DFT results

SnGeTe₂ (space group C2/m, no. 12) (R-3m order) was studied in DFT-r2SCAN, where its atomic volume equals 29 Å³/atom.
Ru₂CaSrO₆ (space group I-42m, no. 121) was studied in DFT-PBE, where its formation energy from the elements equals -1.8 eV atom⁻¹.
AlSnCoRu (space group P4mm, no. 99) was studied in DFT-PBE, where its atomic volume equals 14 Å³/atom.
CsPbI₃ (cesium lead triiodide) (space group Pm-3m, no. 221) (on the lattice of CsPbBr3) was studied in LDA (VWN), where its directionally averaged hole effective mass (harmonic mean) equals 0.035 m0.
Within DFT-PBEsol, TlYBr₄ (space group Cmmm, no. 65) is found to have a CBM effective mass of 0.85 m0.
SbAgSn₂In₂ (space group P-6m2, no. 187) was studied in SCAN, where its theoretical energy band gap equals 0.0 eV.
Measurements on SiC (F-43m) find a formation enthalpy of -62.7 kJ/mol, or -0.325 eV/atom (3C, 298 K). Within DFT-PBEsol, zinc-blende silicon carbide is found to have a formation energy from the elements of -0.3 eV atom⁻¹.
Within HSE06@PBE, Li16Nb2N8O (space group R-3) (+1.6% biaxial strain in the (0001) plane) is found to have a theoretical energy band gap of 4.5 eV.
TaScLaKO₆ (space group P4mm, no. 99) was studied in MACE-MPA-0 (machine-learned potential), where its atomic volume equals 14 Å³/atom.
Within DFT-r2SCAN, NaInW2O8 (space group I-4) is found to have a formation energy from the elements of -2.2 eV atom⁻¹.
Within DFT-PBEsol, a sheet of BiSbTe3 (+1.5% biaxial strain in its plane) is found to have a strain energy of 2.941 meV atom⁻¹ and a mean normal membrane stress (tension positive) of 1.063 N/m.
Within DFT (LDA), WSeTe (space group P3m1) (remark: doubtful) is found to have a density of electronic states g(E) within roughly 0.2 eV on either side of the Fermi level of 0.268 states/eV per atom.